Q: What does BEEF-vdW on rev-vdW-DF2 geometries give for an ordered monolayer of the alcohol C4H10O (R-OH → RO* + H*, R = butyl, H* on a surface anion) on clean Cu2O(111) surface (3.23 molecules per nm², 1 per cell) (remark: this kind of calculation missed its lab check; such changes were mostly too negative; a non-stoichiometric surface may be more stable; protons moved, so the layer isn't quite the equation's product; includes a rearrangement of the surface)?
A: The change in work function on coating (the step in the vacuum level, with no band bending) is -1.84 eV.

Q: What does ωB97M-V/SMD//B3LYP-D4 give for the first-formed intermediate en route to Si-N bond rupture when H2SO4 attacks Si(NHSiH3)3-NH2 (a cluster representing silicon nitride) in water (3 further explicit waters, etchant at 1 mol/L, its parts already together, associative path; at this point: adduct)?
A: The Si-N Wiberg bond order (bond to the leaving group) is 0.42, the intrinsic atomic orbital charge on the central Si is 1.70 e, the intrinsic atomic orbital charge on the leaving N is -0.76 e and the Si-O Wiberg bond order (new bond) is 0.46.

Q: What does PBE0-D3(BJ) on r2SCAN+rVV10 geometries give for the reaction Si-O + HF → Si-F + H-O of one molecule with one Si-O bond in non-crystalline SiOₓ of composition x = 1.5 (Si44O66 cell) (lowest found in a search over such bonds) (remark: the same calculation in r2SCAN+rVV10 missed its lab check on reaction energies; the glass is a bond-switching model)?
A: The reaction energy (from the free gas and the empty glass, negative if favourable) is -0.54 eV.

Task: estimate the PBE0-D3(BJ) result for the gas-phase reaction La(dmae)3 → La(dmae)2 + dmae (dmae: 2-dimethylaminoethoxo) (remark: not checked against measurements; the functionals disagree widely).
Answer: bond dissociation enthalpy at 298 K 486.3 kJ/mol and reaction entropy at 298 K and 1 bar 209 J/(mol K)